| Crystal | Space group | System | Theory | Remark | Result |
|---|---|---|---|---|---|
| La3BiS2 | P-3m1 | - | LDA (VWN) | - | density of states within about 0.2 eV of the Fermi level 0.516 states/eV per atom |
| Co₃Pd intermetallic | #194 | (0001)-oriented surface, 8.2-Å-thick slab | PBEsol+SOC | - | work function 5.0 eV |
| W₂Pt₄Ni₃ intermetallic | #12 | - | MACE-MPA-0 (machine-learned potential) | - | volume 14 Å³/atom |
| HfSc₅Rh₄In₆ intermetallic | #38 | - | r²SCAN | - | energy of formation -0.8 eV/atom |
| Co4 Ge1 Si3 V4 | #215 | - | GGA-PBEsol | doubtful | static permittivity 43 |
| PtNi₂CuAl₄ intermetallic | #99 | (1 1 0)-oriented surface, 8.2-Å-thick slab | GGA-PBEsol | - | density of states within about 0.2 eV of the Fermi level 0.453 states/eV per atom |
| Mn₃Fe₂Pd₂Ni₃ intermetallic | #99 | zinc-for-manganese substitution (Zn_Mn) (site 2 of 3), 16.7% Zn doping | GGA-PBEsol | - | density of states within about 0.4 eV of the Fermi level 0.789 states/eV per atom; spin polarisation near the Fermi level -29.23 %; net spin moment of the cell 34.13 μB; largest spin moment on one atom 3.528 μB |
| scandium ruthenium nickel silicide (ScRuNiSi₂) | #119 | (1 0 0)-oriented surface, 9.6-Å-thick slab | HSE | - | computed band gap 0.0 eV |
| TiRh₂Sn intermetallic | #139 | (1 0 0)-oriented surface, 8.2-Å-thick slab | GGA-PBEsol | - | work function 4.4 eV |
| Sc₃RhAl₃Sn₂ intermetallic | #189 | (10-10)-oriented surface, 12.0-Å-thick slab | HISS | doubtful: it includes the strain energy of another functional's geometry | surface energy 1.2 J/m2 |
| LaNiGe3 | I4mm | - | HSE | - | density of states within about 0.2 eV of the Fermi level 0.193 states/eV per atom |
| Hf2GeAs3 | P-4m2 | neutral Ge vacancy, 24-atom cell | r²SCAN | - | density of states within about 0.4 eV of the Fermi level 0.297 states/eV per atom |
| Hf₆CrPb₂ intermetallic | #189 | - | PET-OMat-S (machine-learned potential) | - | bulk modulus 98 GPa |
| Ga1 In3 S1 Se3 | #26 | - | PET-OMat-S+D3(BJ) (machine-learned potential) | - | shear modulus (Hill average) 14.29 GPa; Young's modulus (Hill average) 36.66 GPa; Poisson's ratio (Hill average) 0.283 |
| In4 S3 Te1 | #6 | germanium-for-indium substitution (Ge_In) (site 3 of 4), 6.25% Ge doping | AK13 | - | net spin moment of the cell 0.991 μB; largest spin moment on one atom 0.304 μB |
| Zr3TaAl2C2 | Cm | - | r²SCAN | - | energy of formation -0.8 eV/atom |